Simulation summary

Crystal & Symmetry & Functional & Density of states N(E) averaged over approximately EF ± 0.2 eV [states/eV per atom] \\
\hline
Ag₂BC₂ & I4/mmm & r2SCAN & 0.350 \\